r2SCAN shifted to the HSE06 gap predicts that AuPuO5 (space group P-1) has a refractive index at 589 nm in a direction 37° from the a axis of 3.26, a principal index of refraction at λ = 589 nm with vibration direction 20° from c of 3.75 and a real part of the refractive index at 589 nm with the electric field 20° off the b axis of 3.88.
r2SCAN predicts that SrLa7Cu3ZnO16 (space group P1) has an E_f of -2.81 eV per atom.
r2SCAN+rVV10 predicts that Sr2MgAs2 (space group Cmc2_1) has an electron effective mass along [100] of 0.18 mₑ, an electron m* (∥ c) of 0.75 mₑ and a m_e* along b of 0.94 mₑ.
r2SCAN+rVV10 gives C24H18Cl4Mn2N12 (space group P-1) a net spin moment of 0.00 μ_B/atom.
r2SCAN+rVV10 predicts that CsPtS2 (space group Cmcm) has an n-type DOS effective mass of 7.9 mₑ, an effective conduction band density of states (300 K) of 5.6e+20 cm⁻³, a ΔE to next CB (same spin) of 0.00 eV, a hole effective mass m_p* of 0.97 mₑ, a density-of-states mass m_d* for holes of 5.3 mₑ and a VB effective density of states at 300 K of 3.1e+20 cm⁻³.
r2SCAN gives KCuTiS3 (space group P2_1/m) a number of electrons in occupied 3p states per S atom of 4.8 and a S 3p-band center vs. VBM (occupied states) of -3.36 eV.
r2SCAN+rVV10 gives C10H10AgF6N4PS (space group P21212) an absolute value of the nuclear quadrupole coupling constant of sulfur of 48.0 MHz and a highest nuclear quadrupole resonance frequency of sulfur of 25.3 MHz.
r2SCAN predicts that La6CoRhIr2 (space group R3) has an average QTAIM atomic volume of La of 27.7 Å3, an average QTAIM atomic volume of Co of 25.8 Å3, an average QTAIM atomic volume of Rh of 31.1 Å3 and an average QTAIM atomic volume of Ir of 33.7 Å3.
r2SCAN gives Sr2YAgS4 (space group P2/m) a ΔE_hull of 80 meV/atom, an atomization energy per atom of 4.75 eV per atom and a mass density of 4.26 g/cm3.
r2SCAN predicts that ScRh2Bi (space group Fm-3m) has a volume of 17.5 Å³/atom.
r2SCAN gives La3RhGa3 (space group C2/m) an E_f of -0.74 eV per atom.
r2SCAN+rVV10 predicts that FrYSe2 (space group R-3m) has a m_e* (∥ ab) of 0.43 mₑ and an electron m* (∥ c) of 0.55 mₑ.
r2SCAN+rVV10 predicts that GdAlCl6 (space group C2) has a ΔE_hull of 56 meV/atom, an atomization energy per atom of 4.21 eV per atom and a mass density of 3.14 g/cm3.
r2SCAN gives Ca2Cu3ZnSi4 (space group P-4m2) a bulk modulus B of 94 GPa.
r2SCAN gives FeZnGe (space group Pmmm) a mean ε2 over 800–2500 nm (interband only, no Drude term) of 20.
r2SCAN shifted to the HSE06 gap predicts that LiVMoO6 (space group Cm) has a refractive index in the long-wavelength limit of 2.18, an electronic dielectric constant of 4.76, a n at 589 nm of 2.26, a birefringence Δn at long wavelengths of 0.244, a Δn at 589 nm of 0.266 and a V_d of 21.
r2SCAN+U gives PaPuO4 (space group R-3m) a ΔE_hull of 0.0 meV/atom and a mass density of 10.92 g/cm3.
r2SCAN predicts that Zr2CuB2 (space group Cmmm) has an absolute value of the nuclear quadrupole coupling constant of copper of 19.0 MHz, a highest nuclear quadrupole resonance frequency of copper of 9.70 MHz, a zz component of the B electric-field-gradient tensor in its principal axis system of 0.51 ×10²¹ V/m², a boron electric field gradient (EFG) asymmetry parameter of 0.41, an absolute value of the nuclear quadrupole coupling constant of boron of 0.499 MHz and a highest nuclear quadrupole resonance frequency of boron of 0.256 MHz.
r2SCAN gives GdAg2InO4 (space group P-3m1) a site-averaged Gd spin moment (incl. induced contributions) of 7 Bohr magnetons.
r2SCAN predicts that LaY2In2 (space group Cmcm) has a plasma energy of 2.45 eV, a √⟨v_F²⟩ of 2.66 ×10⁵ m/s, a resistivity–mean free path product (ρλ) of 23.4 ×10⁻¹⁶ Ω m², a min. plasma freq. of 1.29 eV, a Drude plasma energy (maximum over directions) of 2.94 eV and an electrical resistivity times electron mean free path (ρ·λ) for transport along the best axis of 15.9 ×10⁻¹⁶ Ω m².
r2SCAN predicts that Pa3Be2Si4 (space group C2/m) has a N(E_F) with SOC of 0.86 per eV per atom.
r2SCAN predicts that ScTiN (space group Pnma) has a bulk modulus B of 129 GPa.
r2SCAN gives TiRh2Pt (space group P4/mmm) a single-crystal elastic constant C11 of 408 GPa, a single-crystal elastic constant C12 of 178 GPa, a single-crystal elastic constant C13 of 189 GPa, a single-crystal elastic constant C33 of 403 GPa, a single-crystal elastic constant C44 of 189 GPa and a single-crystal elastic constant C66 of 181 GPa.
r2SCAN gives TiTa2C2 (space group C2/c) a single-crystal elastic constant C46 of 53.3 GPa.